CrSeTe (P3m1), sheet, 3 layers
functional: DFT (r2SCAN)
remark: doubtful
work function φ: 5.35 eV

thortveitite-type In2Si2O7
functional: PBEsol+D3(BJ)
remark: doubtful: it includes the strain energy of another functional's geometry
heat of formation: -2.32 eV per atom